DFT results

* Ba2RuTaO6 (P4/mmm): DFT-LDA net magnetic moment 0.06 μB per atom
* ordered Sr0.5Ca0.5ZrO3 (#123): PBE+U computed band gap 3.34 eV
* alpha-manganese sulfide (#225), +2.4% (001) biaxial strain, out-of-plane dimension fixed: GGA-PBE (remark: not the ground state) density of states within about 0.2 eV of the Fermi level 0.454 states/eV per atom, mean Fermi velocity 4.968 10⁵ m/s, spin polarisation near the Fermi level 11.00 %, largest spin moment on one atom 4.154 μB, energy relative to the unstrained cell 7.064 meV/atom, mean in-plane stress, positive in tension 2.494 GPa [experiment: unstrained MnS (α, Fm-3m): ordered moment = 5 μB (for Mn, low temperature, neutron diffraction)]
* AgCo (#187): EAM (force field) shear modulus (Hill average) 45.85 GPa, Young's modulus (Hill average) 124.3 GPa, elastic constant C11 225.9 GPa, elastic constant C12 130.1 GPa, elastic constant C13 95.94 GPa, elastic constant C33 202.2 GPa
* K2AuScCl6 (#225): r²SCAN volume 27.5 Å³ per atom
* aluminum sulfide (Al2S3) (#167), -3% (0001) biaxial strain: GGA-PBEsol energy relative to the unstrained cell 22.63 meV/atom, mean in-plane stress, positive in tension -7.185 GPa
* Ag3NbO4 (C2/c): GGA-PBE (remark: doubtful) hole mass (harmonic mean over directions) 1.914 m_e
* SnZnSSe (#26): MACE-MPA-0 (machine-learned potential) (remark: doubtful: it includes the strain energy of another functional's geometry) formation energy -0.46 eV per atom